Calculated properties

SCAN0 gives Ag2ZnSiS2Se2 [C2] a computed band gap of 2.76 eV.
rev-vdW-DF2 predicts that Ge₃Sc₂Se₃Te₃ [R3m, rhombohedral] (at 1 GPa) has a computed band gap of 0.00 eV.
M06-2X gives ordered CdAl₁.₅Ga₀.₅S₄ [C2, monoclinic] a computed band gap of 6.30 eV.
HSEsol predicts that SnSi₈C [R3m, rhombohedral] (-2.4% uniaxial strain along [11-20], other dimensions held) has a computed band gap of 0.00 eV.